a-SiO$_2$ surface with an areal OH density of 4.1 × 10¹⁴ cm⁻², reaction (O)2SiHCl* + H2O → (O)2SiH(OH)* + HCl (co-reactant's ligand exchange; following O-H* + SiHCl3 → O-SiHCl2* + HCl and then O-H* + O-SiHCl2* → (O)2SiHCl* + HCl; the grafted Si is bonded to two O of the surface), lateral cell size 1.45 nm² | RPBE//r²SCAN+rVV10 (remark: not checked against measurements; one patch of a glass that a learned potential made) | ΔE$_{ads}$ of the pre-reaction complex (negative when bound) -0.29 eV | reaction energy from separated reactants to separated products 0.03 eV | ΔE$_{rxn}$ (separated reactants → separated products, best site found) 0.19 eV | pre-desorption reaction energy E$_{rxn}$ (vs. separated reactants) -0.05 eV | ΔE for desorption of the volatile product 0.08 eV
clean buckled-dimer Ge(100)-p(2×2), reaction H2 → H* + H* (dissociative adsorption), lateral cell area of 1.28 nm² | HSE06-D3(BJ)//r²SCAN+rVV10 (remark: not checked against measurements) | adsorption energy of the reactant before it reacts (negative values mean binding) -0.10 eV | product energy referenced to the separated reactants -0.97 eV | reaction energy relative to the separated reactants, product at the best site found -1.21 eV